Calculations on tetragonal HfMn2Sb2 (I4/mmm, No. 139) with HSE06 yield a DOS near EF (about ±0.2 eV) of 0.447 states/eV per atom, a spin polarization around the Fermi energy of -15.15 % and a largest on-site spin moment of 4.287 Bohr magnetons. With PBEsol+U, we obtain for BaHfSn2O6 (P4mm) (remark: doubtful) a directionally averaged hole effective mass (harmonic mean) of 1.742 m_e. Calculations on orthorhombic Cr3SiP (Cmcm, No. 63) with SevenNet-0 (machine-learned potential) (remark: without LO-TO splitting) yield a maximum zone-center phonon frequency (no LO-TO splitting) of 442 cm⁻¹. With r2SCAN, we obtain for tetragonal Ta5V3 (P4/mmm, No. 123) a DOS near EF (about ±0.2 eV) of 1.566 states/eV per atom. With AM05, we obtain for tetragonal Ba6Bi3N2 (I4/mmm, No. 139) a DOS near EF (about ±0.4 eV) of 1.199 states/eV per atom. With MACE-MPA-0 (machine-learned potential), we obtain for inverse Heusler Mn2CoSi (F-43m, No. 216) a compression modulus of 171 GPa. Calculations on orthorhombic Nb5Ir7 (Pmm2, No. 25) (+1.2% equibiaxial strain in (001)) with PBEsol yield a volume of 15.5 A^3/atom. Calculations on monoclinic Au4Si2TeSe5 (Cm, No. 8) with HSE06 yield a calculated band gap of 0.69 eV. Calculations on Mo3Se5Te (Cm) with r²SCAN+D3(BJ) yield a calculated smallest direct gap of 1.483 eV. With mBJ, we obtain for tetragonal PbSrTi2O6 (P4/mmm, No. 123) (under 6 GPa pressure) (remark: doubtful) an electron band mass of 0.81 m_e. Calculations on monoclinic PbZrTi2O7 (P21/m, No. 11) with PBEsol yield a directionally averaged hole effective mass (harmonic mean) of 1.800 m_e. With r2SCAN, we obtain for Hg7Se5Te2 (R3m) (+0.75% biaxial strain in the (0001) plane) a calculated band gap of 0.00 eV.